First-principles data

Formula & Space group & Case & Theory & Lattice constant c [Å] & Density [g/cm³] & Mean distance to the nearest neighbour [Å] & Shortest distance from O to its first shell of neighbours [Å] & Longest distance from O to its first shell of neighbours [Å] & Strain normal to the (11-20) plane [%] & experimental value \\
\hline
ilmenite-type ZnGeO3 & R-3 & -2.25% biaxial strain in the (11-20) plane & r²SCAN & 13.55 & 6.415 & 1.882 & 1.849 & 1.996 & 1.692 & ZnGeO3 (ilmenite type, high-pressure phase, R-3): a = 4.957, c = 13.86 Å \\